DFT results

Task: estimate the SevenNet-l3i5 (machine-learned potential) result for NiPdZr4 (P4/mmm, no. 123).
Answer: atomic volume 19.4 Å3/atom

Q: What does r2SCAN+SOC give for BaYZn4 (Immm, no. 71)?
A: The atomic volume is 23.8 Å3/atom.

Task: estimate the r2SCAN meta-GGA result for BaCsP (P4/nmm, no. 129).
Answer: atomic volume 43.7 Å3/atom

Task: estimate the optB88-vdW result for CsRb2Se4Ta (I-42m, no. 121).
Answer: atomic volume 37.2 Å3/atom